| crystal | space group | method | result |
|---|---|---|---|
| Cr1 V4 W4 | I4/mmm | DFT (r2SCAN) | field gradient Vzz (Cr) 1.18 ×10²¹ V/m²; field gradient's asymmetry (Cr) 0.00; quadrupole coupling size (Cr) 4.29 MHz; highest NQR line (Cr) 2.14 MHz |
| Ba4Y2Cu5FeO14 | Cmmm | r²SCAN+U | field gradient Vzz (Ba) 8.93 ×10²¹ V/m²; field gradient's asymmetry (Ba) 0.94; quadrupole coupling size (Ba) 50.9 MHz; highest NQR line (Ba) 29.0 MHz; field gradient Vzz (Y) -1.87 ×10²¹ V/m²; field gradient's asymmetry (Y) 0.69 |